According to ωB97M-V//r2SCAN+rVV10, CH4 on the fluorinated hexagonal La2O3(0001) surface (F coverage 15.0 per nm²) (associative (non-dissociative) adsorption at 0.83 nm⁻²) (remark: not checked against measurements; one of several forms of this termination; the surface is metastable, as it has a lower form) has an electronic adsorption energy ΔE_ads, exothermic negative of -0.22 eV.
According to RPBE//rev-vdW-DF2, Si2Cl6 on Si-terminated TaSi2(10-12) with 7.9 Cl atoms per nm² preadsorbed (slab cell with a surface area of 1.53 nm²) (remark: the same calculation in rev-vdW-DF2 missed its lab check on clean surfaces; the surface itself rearranges; the layer rearranges into a lower form than its reference; an adsorbed state may be short-lived; may include a further rebuilding of the surface) has an adsorbate binding energy (negative = attractive) of 0.25 eV and a coverage-induced change in adsorption energy from the clean surface (positive if weaker) of -0.17 eV.
According to ωB97M-V//r2SCAN+rVV10, SiH2(NEt2)2 adsorbed on 4H-SiC(0001), with one H on each top Si atom (associative (non-dissociative) adsorption at 0.64 nm⁻²) (remark: not checked against measurements) has an electronic adsorption energy ΔE_ads, exothermic negative of -0.64 eV.
According to rev-vdW-DF2, SiH(CH3)3 adsorbed on Ir(111) precovered with 1.9 hfac per nm² (1.61 nm² cell, hfac: hexafluoroacetylacetonate) (remark: this method missed its lab check on clean surfaces) has an adsorbate binding energy (negative = attractive) of -0.59 eV.
According to optB88-vdW//rev-vdW-DF2, N2O on acac-precovered Mo(110) (2.3 acac/nm²) (1.75 nm² cell, acac: acetylacetonate) (remark: the same calculation in rev-vdW-DF2 missed its lab check on clean surfaces; the layer rearranges into a higher form than its reference, and a lower one may exist; an adsorbed state may be short-lived; it may split as it lands; the layer has a lower arrangement that the search missed) has an adsorbate binding energy (negative = attractive) of -2.92 eV.
According to RPBE//rev-vdW-DF2, Co(Me-amd)2 adsorbed on Si-terminated CoSi2(111) precovered with 8.1 H per nm² (1.49 nm² cell, Me-amd: N,N'-dimethylacetamidinate) (remark: the same calculation in rev-vdW-DF2 missed its lab check on clean surfaces; it may split as it lands; the layer has a lower arrangement that the search missed) has an adsorbate binding energy (negative = attractive) of -1.78 eV.
According to r2SCAN+rVV10, Hf(MeCp)2Me(OMe) adsorbed on bare β-Mo2N(001) (associative (non-dissociative) adsorption at 0.69 nm⁻²) (remark: this method missed its lab check; partly dissociated, with a bond stretched by over 18%; the surface is metastable, as it has a lower form) has an electronic adsorption energy ΔE_ads, exothermic negative of -3.04 eV.
According to r2SCAN+rVV10//rev-vdW-DF2, CH3NC(CH3)NCH2 adsorbed on Al-terminated NiAl(100) (remark: the same calculation in rev-vdW-DF2 missed its lab check) has an adsorbate binding energy (negative = attractive) of -4.57 eV and an E_form (ref. CH4(g), NH3(g), H2(g)) of 2.35 eV.
According to RPBE//rev-vdW-DF2, Ru(dmbd)(CO)3 adsorbed on Ru(10-15) precovered with 11.8 H per nm² (1.69 nm² cell, dmbd: 2,3-dimethylbutadiene) (remark: the same calculation in rev-vdW-DF2 missed its lab check on clean surfaces; an adsorbed state may be short-lived; it may split as it lands) has an adsorbate binding energy (negative = attractive) of 0.52 eV and a coverage-induced change in adsorption energy from the clean surface (positive if weaker) of 2.41 eV.
At the r2SCAN+rVV10//rev-vdW-DF2 level, NO(ads) on Rh(100) (remark: the same calculation in rev-vdW-DF2 missed its lab check) shows an adsorbate binding energy (negative = attractive) of -2.83 eV and an E_form (ref. NH3(g), H2O(g), H2(g)) of 1.63 eV.
At the RPBE-D3//r2SCAN+rVV10 level, BF3 on the fluorinated (111) surface of bixbyite Y2O3 carrying 3.1 bridging F atoms per nm² (associative (non-dissociative) adsorption at 0.52 nm⁻²) (remark: not checked against measurements) shows an electronic adsorption energy ΔE_ads, exothermic negative of -2.02 eV.
At the optB88-vdW//rev-vdW-DF2 level, H2 adsorbed on Ni-terminated δ-Ni2Si(100) (axes b < a < c) precovered with 13.4 Si per nm² (slab cell with a surface area of 1.05 nm²) (remark: the same calculation in rev-vdW-DF2 missed its lab check on clean surfaces) shows an adsorbate binding energy (negative = attractive) of -0.10 eV.
At the rev-vdW-DF2 level, Ni(PF3)4 adsorbed on the CH3-precovered (3.9 nm⁻²), Ni/Si-terminated NiSi(111) surface (slab cell with a surface area of 1.54 nm²) (remark: this method missed its lab check on clean surfaces) shows an adsorbate binding energy (negative = attractive) of -0.49 eV and a coverage-induced change in adsorption energy from the clean surface (positive if weaker) of 0.04 eV.
At the rev-vdW-DF2 level, CH3C(O)CHCCH2 adsorbed on Si-terminated IrSi(011) (axes b < a < c) precovered with 2.5 OH per nm² (1.57 nm² cell) (remark: this method missed its lab check on clean surfaces) shows an adsorbate binding energy (negative = attractive) of -3.04 eV and a coverage-induced change in adsorption energy from the clean surface (positive if weaker) of -0.10 eV.
According to RPBE-D3//r2SCAN+rVV10, Hf(NMe2)4 adsorbed on AlN(10-10), with one F on each top Al and one H on each top N (associative (non-dissociative) adsorption at 1.08 nm⁻²) (remark: not checked against measurements) has an electronic adsorption energy ΔE_ads, exothermic negative of -0.59 eV.
At the RPBE-D3//r2SCAN+rVV10 level, bare m-ZrO2(-111) with adsorbed SnCl4 (associative (non-dissociative) adsorption at 0.75 nm⁻²) (remark: not checked against measurements) shows an electronic adsorption energy ΔE_ads, exothermic negative of -1.96 eV.
According to RPBE//rev-vdW-DF2, AlCl3 adsorbed on Al-terminated γ-TiAl(110) precovered with 6.6 I per nm² (1.37 nm² cell) (remark: the same calculation in rev-vdW-DF2 missed its lab check on clean surfaces; the surface itself rearranges; may include a further rebuilding of the surface) has an adsorbate binding energy (negative = attractive) of -0.09 eV.
At the RPBE//rev-vdW-DF2 level, Ru/Si-terminated CsCl-type RuSi(110) precovered with 5.1 Cl per nm², with RuCl2(CO)3 adsorbed (slab cell with a surface area of 0.97 nm²) (remark: the same calculation in rev-vdW-DF2 missed its lab check on clean surfaces; the surface itself rearranges; an adsorbed state may be short-lived) shows an adsorbate binding energy (negative = attractive) of 0.57 eV and a coverage-induced change in adsorption energy from the clean surface (positive if weaker) of 1.75 eV.
At the HSE06-D3//r2SCAN+rVV10 level, C2H4 on aminated m-HfO2(001) with 3.8 nm⁻² of bridging NH2 and 3.8 nm⁻² of bridging OH (associative (non-dissociative) adsorption at 0.95 nm⁻²) (remark: not checked against measurements; the surface is metastable, as it has a lower form) shows an electronic adsorption energy ΔE_ads, exothermic negative of -0.41 eV.
According to r2SCAN+rVV10, RuO4 adsorbed on hydroxylated wurtzite ZnO(0001) with 5.6 bridging OH per nm² (associative (non-dissociative) adsorption at 0.92 nm⁻²) (remark: not checked against measurements; the gap nearly closes, so it's sensitive to the cell and method; the slab has an unscreened polarization field; a bond of the surface opens) has an electronic adsorption energy ΔE_ads, exothermic negative of -1.19 eV.
At the RPBE-D3//r2SCAN+rVV10 level, Ti(NMe2)4 adsorbed on bare GaN(10-10) (coverage 1.01 per nm², intact) (remark: not checked against measurements; partly dissociated, with a bond stretched by over 18%) shows an electronic adsorption energy ΔE_ads, exothermic negative of -3.64 eV.
According to RPBE-D3//r2SCAN+rVV10, Sn(NMe2)4 adsorbed on bare GaAs(110) (associative (non-dissociative) adsorption at 0.74 nm⁻²) (remark: the same calculation in r2SCAN+rVV10 missed its lab check; partly dissociated, with a bond stretched by over 18%) has an electronic adsorption energy ΔE_ads, exothermic negative of -1.66 eV.
At the r2SCAN+rVV10//rev-vdW-DF2 level, Al(CH3)3 adsorbed on the Al-terminated Al3Ti(110) surface precovered with 17.1 Al atoms/nm² (slab cell with a surface area of 1.4 nm²) (remark: the same calculation in rev-vdW-DF2 missed its lab check on clean surfaces) shows an adsorbate binding energy (negative = attractive) of -0.69 eV.
According to RPBE-D3//r2SCAN+rVV10, CF2 adsorbed on the graphite(0001) surface (associative (non-dissociative) adsorption at 0.77 nm⁻²) (remark: not checked against measurements) has an electronic adsorption energy ΔE_ads, exothermic negative of -0.13 eV.
At the RPBE//rev-vdW-DF2 level, WF6 on Si-terminated tetragonal WSi2(112) with 14.5 preadsorbed F atoms per nm² (slab cell with a surface area of 1.24 nm²) (remark: the same calculation in rev-vdW-DF2 missed its lab check on clean surfaces; the surface itself rearranges; the layer rearranges into a lower form than its reference; may include a further rebuilding of the surface) shows an adsorbate binding energy (negative = attractive) of 0.16 eV.
At the r2SCAN+rVV10 level, Hf(NEtMe)4 adsorbed on Ge(100)-(2×1), with one OH and one H on each dimer, and every OH on the same side of the row (associative (non-dissociative) adsorption at 0.39 nm⁻²) (remark: not checked against measurements; at best metastable, as a reacted form is lower in r2SCAN+rVV10) shows an electronic adsorption energy ΔE_ads, exothermic negative of -1.29 eV.
According to RPBE//rev-vdW-DF2, Al(N(CH3)2)3 adsorbed on Al-terminated RuAl(100) precovered with 1.9 tmm per nm² (1.61 nm² cell, tmm: trimethylenemethane) (remark: the same calculation in rev-vdW-DF2 missed its lab check on clean surfaces) has an adsorbate binding energy (negative = attractive) of 0.25 eV and a coverage-induced change in adsorption energy from the clean surface (positive if weaker) of 1.40 eV.
According to HSE06-D3//r2SCAN+rVV10, InMe3 adsorbed on α-quartz SiO2(10-10) with 7.6 vicinal silanols per nm² (associative (non-dissociative) adsorption at 0.76 nm⁻²) (remark: the same calculation in r2SCAN+rVV10 missed its lab check) has an electronic adsorption energy ΔE_ads, exothermic negative of -0.81 eV.
According to ωB97M-V//r2SCAN+rVV10, ZnEt2 adsorbed on β-Si3N4(0001) with 6.0 Cl and 6.0 NH per nm² (associative (non-dissociative) adsorption at 0.67 nm⁻²) (remark: not checked against measurements; at best metastable, as a reacted form is lower in r2SCAN+rVV10) has an electronic adsorption energy ΔE_ads, exothermic negative of -0.47 eV.
According to RPBE//rev-vdW-DF2, ScBr3 adsorbed on the CH3-precovered (8.6 nm⁻²), Al/Sc-terminated Al3Sc(111) surface (slab cell with a surface area of 1.16 nm²) (remark: the same calculation in rev-vdW-DF2 missed its lab check on clean surfaces; the layer rearranges into a higher form than its reference, and a lower one may exist) has an adsorbate binding energy (negative = attractive) of -0.80 eV.
According to RPBE//rev-vdW-DF2, SiH2I2 adsorbate on the Si-terminated (011) surface of PtSi (axis setting b < a < c) precovered with 15.8 Si atoms per nm² (slab cell with a surface area of 1.58 nm²) (remark: the same calculation in rev-vdW-DF2 missed its lab check on clean surfaces; the search may have missed a lower arrangement of the layer) has an adsorbate binding energy (negative = attractive) of 0.28 eV.
At the r2SCAN+rVV10//rev-vdW-DF2 level, adsorbed Ti(C6H6)2 on the Si-terminated (111) surface of C54-phase TiSi2 at a N(CH3)2 precoverage of 3.9 nm⁻² (slab cell with a surface area of 1.82 nm²) (remark: the same calculation in rev-vdW-DF2 missed its lab check on clean surfaces) shows an adsorbate binding energy (negative = attractive) of -0.59 eV.